Computed values

Q: What does PBE give for an isolated sheet of tantalum(IV) sulfide (TaS2) (2L, θ = 180°, S atop S)?
A: The density of states within about 0.2 eV of the Fermi level is 0.486 states/eV per atom.